crystal & space group & method & photon energy at which the direct absorption coefficient reaches 1 μm⁻¹ [eV] & computed onset–gap separation (E_onset − E_gap) [eV] & photon energy at which the direct absorption coefficient reaches 10 μm⁻¹ [eV] & direct contribution to the absorption coefficient at 589 nm [per μm] & photovoltaic efficiency limit of a 0.5 μm film from direct optical transitions [%] \\
\hline
MgNi2O6Te & P21/c & r2SCAN+U shifted to the HSE06 gap & 4.54 & 0.50 & 5.02 & 0.00 & 0.0 \\